Calculated properties

At the LAK on r2SCAN geometries level, an O atom (bonded to 2 In and 2 Zn; 3.60 Å from the defect) at an O vacancy (charge +2; the missing O was bonded to 2 In and 1 Ga; nearest metals In at 2.2 Å, Ga at 2.5 Å, Zn at 3.2 Å, Zn at 3.3 Å and In at 3.3 Å) in amorphous indium gallium zinc oxide with an atomic ratio of In:Ga:Zn = 5:1:6 (remark: such values missed their lab check; a learned potential made the glass; includes a lasting rearrangement of the glass) shows an oxygen-17 quadrupolar coupling C_Q of 4.97 MHz.
According to scalar-relativistic MP2, a free pair of neutral silicon and iridium atoms (lowest-energy state found, with respect to the isolated atoms) (remark: not checked against measurements; lacks spin-orbit coupling, which matters here) has a pair potential V(r) at r = 0.9 Å of 190.0 eV, a pair potential V(r) at r = 1 Å of 117.6 eV, a pair potential V(r) at r = 1.1 Å of 71.36 eV, a pair potential V(r) at r = 1.2 Å of 42.65 eV, a pair potential V(r) at r = 1.3 Å of 24.64 eV and a pair potential V(r) at r = 1.4 Å of 13.04 eV.
At the optB88-vdW//rev-vdW-DF2 level, the reaction Al(CH3CH(CH2)CH3)F2* → AlF2* + CH3CH(CH2)CH3* on Al-terminated Al3Ti(110) (remark: the same calculation in rev-vdW-DF2 missed its lab check; an earlier saddle may be higher; no saddle was found on the path; the top lies below the separated reactants or products) shows a maximum energy along the proposed reaction path, relative to the adsorbed reactant of 0.53 eV and a top of the proposed energy profile, with the gas-phase reactant as the zero of energy of -1.51 eV.
At the rev-vdW-DF2//r2SCAN+rVV10 level, the reaction BH3(g) → BH2* + H* (dissociative adsorption) at the two atoms of one dimer (bare Ge and bare Ge) on clean Ge/Si(001)-(2×1) surface with three Ge layers on top (surface cell area 2.36 nm²) (remark: not checked against measurements) shows an adsorption energy prior to reaction, negative for binding of -1.16 eV and a reaction energy ΔE, separated reactants → product of -1.16 eV.
According to RPBE, Ru substituting for Ir at the Σ3 (111)[1-10] symmetric tilt grain boundary in CsCl-type IrAl (one solute atom per 0.62 nm²) (remark: not checked against measurements) has a solute binding energy at the most stable site relative to a substitutional site in bulk IrAl, negative if bound of 0.56 eV.
According to r²SCAN, rocksalt-structured AlN with substitutional In at a cation fraction of 16.7% (fully relaxed Al40In8N48 supercell, one special quasi-random structure) (remark: the same calculation in r2SCAN+rVV10 missed its lab check) has an energy referenced to the wurtzite polymorph of 495.8 meV per formula unit.
At the rev-vdW-DF2 level, Ta((CH3)3CN)N adsorbed on N-terminated ε-TaN(10-11) shows a C–N bond length in the adsorbate of 1.47 Å.
At the r²SCAN level, wurtzite GaN containing 8.33 at.% gadolinium relative to total cations ((0001) film, equibiaxial strain +1%, one SQS realization, cell contents Ga44Gd4N48) (remark: not checked against measurements) shows a basal-plane static dielectric constant at fixed strain of 10.60 and a low-frequency dielectric constant for E ∥ c, clamped cell of 11.93.
At the ωB97M-V/SMD//B3LYP-D4 level, Zr–O bond cleavage in Zr(OH)3-OZr(OH)3 (a cluster model of ZrO2) by aqueous NH2OH attacking through its O atom (microsolvated by 3 additional H2O, c(etchant) = 1 mol/L, direct path without an adduct) (remark: this method missed its lab check; includes the metal's uptake of water; the metal may hold too few waters; forms with a further bridge, which can be much lower, were left out) shows a free energy of the pre-reaction complex with respect to the isolated reactants at 25 °C of -82.3 kJ/mol, a Gibbs energy of the transition state relative to the separated reactants (Zr-O forms and Zr-O breaks, 25 °C) of -31.3 kJ/mol and a Gibbs free energy change from the separated reactants to the product complex at 25 °C of -44.6 kJ/mol.
At the r2SCAN-D4//ωB97X-D3(BJ) level, gaseous CuCp(PH3) (name: (cyclopentadienyl)(phosphine)copper) (remark: not checked against measurements) shows a first vertical ionization energy of 7.27 eV and an adiabatic IE of 7.14 eV.
According to rev-vdW-DF2, the reaction AlBrI* → AlBr* + I* on Al-terminated Al3Ta(110) (remark: this method puts whole depositions too far uphill; the surface itself rearranges) has a reaction energy relative to isolated adsorbed species, without coadsorbate interactions of 0.41 eV.
At the ωB97M-V//ωB97X-D3(BJ) level, the gas-phase dissociation GaCl(OH2)⁺ → Ga(OH2)⁺ + Cl (remark: not checked against measurements) shows a 0 K dissociation energy of 1.27 eV.
At the rev-vdW-DF2 level, the reaction Si2H6* → 2 SiH3* on Si-terminated MnP-type RhSi(011) (axes b < a < c) (remark: this method missed its lab check; the barrier may be far too high, as the path may not begin at the reactant's lowest pose; only an estimate, as no saddle converged) shows an activation energy (Ea) relative to the adsorbed reactant state of 0.63 eV and a transition-state energy referenced to the vapour-phase reactant of -0.23 eV.
According to ωB97M-V/SMD//B3LYP-D4 with 12 explicit outer waters, [Ru(NH2OH)(H2O)5]2+ in water (octahedral, singlet, ligand bound by 1 amine N, protonated at O on N; ligand, in any protonation state: hydroxylamine) has a Σq_IAO(outer H2O) of 0.52 e.
According to scalar-relativistic CCSD(T), a free pair of neutral cesium and bismuth atoms (lowest-energy state found, with respect to the isolated atoms) (remark: not checked against measurements) has a pair potential V(r) at r = 1 Å of 410.5 eV and a pair potential V(r) at r = 1.1 Å of 270.1 eV.
According to PBEsol on HSE06 geometries, Cu on C's site in C (space group Fd-3m) (charge +1, spin 1, about C3v symmetry, nucleus: C with 4 C at 1.53 to 1.55 Å, 3.86 Å from the atom with the most spin, mean of 3 alike) has an isotropic HFCC for ¹³C of 8.23 MHz, an anisotropic ¹³C HFC A_aniso (A∥ = A_iso + 2A_aniso) of 1.81 MHz and a net unpaired spin inside the atomic Voronoi polyhedron of 0.025 electrons.